When B-site Si in AlBLi2S4 [I-4] (substitution level 1/8) is calculated with SCAN+rVV10 (remark: doubtful: it includes the strain energy of another functional's geometry), the ΔE_sub is 1.54 eV. When In-site Mg in As3Ga2In [C222_1] (substitution level 1/4) is calculated with r2SCAN meta-GGA, the ΔE_sub is 0.17 eV. We ran r2SCAN meta-GGA on Ge substituting for Ga in LaZn5Ga2 [Immm] (1 in 8) and found that its ΔE_sub is 0.21 eV. When Al-site Ge (site 2 of 3) in Al6Ga2Sr [P4/mmm] (substitution level 1/24) is calculated with r2SCAN meta-GGA (remark: doubtful), the ΔE_sub is 0.58 eV. When N-site S (site 3 of 6) in ordered Zr0.5Ti0.5N [P4mm] (substitution level 1/24) is calculated with r²SCAN+SOC, the ΔE_sub is 3.35 eV. When Si substituting for As (site 4 of 4) in Al2PAs [P1] (1 in 8) is calculated with MACE-MPA-0 (machine-learned potential), the ΔE_sub is 1.79 eV. When I-site S (next to 3 Cs, 1 In and 2 Rb) in Cs2I4InRb [P2/m] (substitution level 1/16) is calculated with DFT (PBEsol), the ΔE_sub is 1.68 eV. When Sn-site Pd in Cu2HgSnTe4 [I-42m] (substitution level 1/4) is calculated with BLYP (remark: doubtful: it includes the strain energy of another functional's geometry), the ΔE_sub is 0.92 eV. When Se-site Bi (4-fold site) in NaSe2 (disodium tetraselenide) [I-42d] (substitution level 1/32) is calculated with r2SCAN meta-GGA, the ΔE_sub is 1.03 eV. We ran PBEsol+D3 on Ba-site La (next to 4 Cl and 2 Si) in Ba4Cl4Si [C2/m] (substitution level 1/12) (remark: doubtful: it includes the strain energy of another functional's geometry) and found that its ΔE_sub is 0.30 eV. We ran r²SCAN+D3(BJ)-ATM on Zn-site Hf in chalcopyrite zinc tin diphosphide [I-42d] (substitution level 1/8) and found that its ΔE_sub is 1.01 eV. We ran MACE-MPA-0 (machine-learned potential) on Zr-site Hf in CuGeZr [Pnma] (substitution level 1/8) and found that its ΔE_sub is 0.26 eV. We ran DFT (PBEsol) on Te-site I in BiTeY2 [R-3m] (substitution level 1/7) and found that its ΔE_sub is 1.04 eV. We ran SevenNet-l3i5 (machine-learned potential) on La-site Ta (3-fold site) in B2CLa [R-3m] (substitution level 1/6) and found that its ΔE_sub is 1.67 eV. We ran mBEEF on Sr-site La in MoO6Sr3 [R-3] (substitution level 1/12) (remark: doubtful: it includes the strain energy of another functional's geometry) and found that its ΔE_sub is -1.20 eV. When Ti-site Hf (site 2 of 2) in Ca3LaO12Ti4 [Pm] (substitution level 1/8) is calculated with WC (remark: doubtful: it includes the strain energy of another functional's geometry), the ΔE_sub is -0.53 eV. We ran vdW-DF2 on As substituting for Ge (site 1 of 2) in Y8Ge5Sn [I-4] (1 in 10) and found that its ΔE_sub is -0.81 eV. We ran MACE-MPA-0 (machine-learned potential) on In-site Cd in In2MgRh3 [P4/mmm] (substitution level 1/8) and found that its ΔE_sub is 0.65 eV. We ran r2SCAN meta-GGA on Ta-site Hf (14-fold site) in Mo3Ta4 [I4/mmm] (substitution level 1/20) and found that its ΔE_sub is 0.59 eV. When Mg-site In in HfMgNiZn [F-43m] (substitution level 1/8) is calculated with BEEF-vdW, the ΔE_sub is -0.05 eV. We ran r2SCAN meta-GGA on In-site Tl (site 2 of 3) in Ag3CuIn4Te8 [P-4] (substitution level 1/8) and found that its ΔE_sub is 0.84 eV. When P substituting for Se (site 2 of 6) in In3AlSe6 [Cm] (1 in 18) is calculated with DFT-LDA (remark: doubtful: it includes the strain energy of another functional's geometry), the ΔE_sub is 2.23 eV. We ran MACE-MPA-0 (machine-learned potential) on Au substituting for Ni in ScNi2Al3 [P63/mmc] (1 in 16) and found that its ΔE_sub is 0.28 eV. We ran DFT-LDA on Pb substituting for Sn in L12 Pd3Sn [Pm-3m] (1 in 8) (remark: doubtful: it includes the strain energy of another functional's geometry) and found that its ΔE_sub is 0.96 eV. We ran OFR2 on Ga-site Sn in C2GaNb4P [P-6m2] (substitution level 1/4) (remark: doubtful: it includes the strain energy of another functional's geometry) and found that its ΔE_sub is 0.37 eV. We ran r2SCAN meta-GGA on Cd-site Zn in ordered Mg0.25Cd0.25Hg0.5Se [I-42m] (substitution level 1/4) and found that its ΔE_sub is -0.08 eV. When Mo-site vanadium in Al5Mo [P6_322] (substitution level 1/6) is calculated with MACE-MPA-0 (machine-learned potential), the ΔE_sub is 0.62 eV. We ran r2SCAN meta-GGA on In-site Ga (site 1 of 3) in ordered Sc0.5In0.5N [Pm] (substitution level 1/6) and found that its ΔE_sub is -0.20 eV. We ran DFT (PBEsol) on Pd-site Cd in CuNi2PdSc4 [R-3m] (substitution level 1/4) and found that its ΔE_sub is 1.57 eV. We ran PET-OMAD-S (machine-learned potential) on P-site S (6-fold site) in Co6P4Ti [P-6m2] (substitution level 1/12) and found that its ΔE_sub is 0.75 eV. When Cd substituting for In (next to 6 Pd) in Y2PtPd3In2 [P3m1] (1 in 8) is calculated with DFT (PBEsol), the ΔE_sub is 0.47 eV. We ran DFT (PBEsol) on F-site O in F6PbRb2Zn [Fm-3m] (substitution level 1/24) (remark: doubtful: the cell isn't fully relaxed) and found that its ΔE_sub is 3.28 eV.